According to SevenNet-0 (machine-learned potential), Cu$_{3}$Au$_{3}$TiZr$_{2}$Hf$_{3}$ (Cmm2) has a volume per atom of 17.9 Å³ per atom.
At the r²SCAN level, ordered Li$_{3}$Sb$_{0.5}$As$_{0.5}$ (P4/mmm) ((1,1) superlattice) shows a volume per atom of 15.8 Å³ per atom.